Task: estimate the DFT (LDA) result for a (10-10)-oriented surface of magnesium copper aluminum germanide (Mg3CuAl3Ge2) [P-62m] (slab thickness = 11.6 Å).
Answer: D(E) averaged from about 0.2 eV below to about 0.2 eV above E_F 0.276 states/eV per atom

Task: estimate the DFT (r2SCAN) result for a neutral vacancy on the Pd sublattice (VPd) (next to 5 Hf, 3 Pd and 4 Si) in hafnium palladium silicide (HfPdSi) [P21/m] (36-atom simulation cell).
Answer: D(E) averaged from about 0.4 eV below to about 0.4 eV above E_F 0.302 states/eV per atom

Q: What does DFT-PBEsol give for SrMgPdAg intermetallic [R3m]?
A: The volume per atom is 24 Å³/atom.

Task: estimate the hybrid DFT (HSE06) result for neutral I on the Cl site (ICl) in Cs2PdI2Cl4 [I4/mmm] (36-atom simulation cell).
Answer: theoretical largest E_g near the Fermi energy 1.358 eV and theoretical occupied-unoccupied gap 1.358 eV

Task: estimate the DFT (LDA) result for a neutral vacancy on the Zn sublattice (VZn) (site 3 of 3) in La2Zn4Ga3Sn intermetallic [P-4m2] (30-atom simulation cell).
Answer: D(E) averaged from about 0.4 eV below to about 0.4 eV above E_F 0.310 states/eV per atom

Q: What does MACE-MPA-0 (machine-learned potential) give for calcium yttrium lutetium oxide (CaYLuO4) [Cmc21]?
A: The formation energy from the elements is -3.5 eV/atom.

Task: estimate the DFT (LDA) result for a neutral vacancy on the Nb sublattice (v_Nb) in NbVGe2Sb2 [P4mm] (24-atom supercell, elemental reference states) (remark: doubtful: it includes the strain energy of another functional's geometry).
Answer: formation energy E_f 2.4 eV

Task: estimate the vdW-DF2 result for ScRhPtZn intermetallic [F-43m] (remark: doubtful: it includes the strain energy of another functional's geometry).
Answer: formation energy from the elements -0.8 eV/atom

Task: estimate the WC result for RhNi4Cu4 intermetallic [I4/mmm].
Answer: magnetic moment 0.1 Bohr magnetons per atom

Q: What does BEEF-vdW give for Pb substituting for Ga (8-fold site) in La2YPt4Ga3 [C222] (1 in 9)?
A: The D(E) averaged from about 0.4 eV below to about 0.4 eV above E_F is 0.652 states/eV per atom.

Task: estimate the LDA+U result for a LiNbO3-type magnesium titanium trioxide(11-20) slab (slab thickness = 10.1 Å).
Answer: E_surf 1.8 J/m2

Task: estimate the r2SCAN+rVV10 result for Sb incorporated on the Ge sublattice (SbGe) (9-fold site) in iron cobalt germanide (FeCo2Ge2) [Pmma] (x_Sb = 12.5%).
Answer: D(E) averaged from about 0.4 eV below to about 0.4 eV above E_F 0.606 states/eV per atom, spin polarization near the Fermi level -32.27 %, total spin magnetic moment of the cell 14.97 μB and largest local spin magnetic moment μ_spin 2.783 μB

Q: What does DFT-PBEsol give for Sr incorporated on the W sublattice (SrW) in α-tungsten diphosphide (sublattice concentration 1/12)?
A: The ΔE_sub is 3.3 eV.

Task: estimate the hybrid DFT (HSE06) result for a (100)-oriented surface of La2AuCu intermetallic [Pmn21] (slab thickness = 9.3 Å) (remark: doubtful: it includes the strain energy of another functional's geometry).
Answer: E_surf 0.9 J/m2

Q: What does r2SCAN+rVV10 give for a nanosheet of Te2O3F2 [P-1] (2-layer)?
A: The electron affinity is 3.6 eV.

Task: estimate the hybrid DFT (HSE06) result for S incorporated on the N sublattice (SN) in Ti4InGeN2 [P-6m2] (sublattice concentration 1/8).
Answer: D(E) averaged from about 0.4 eV below to about 0.4 eV above E_F 0.467 states/eV per atom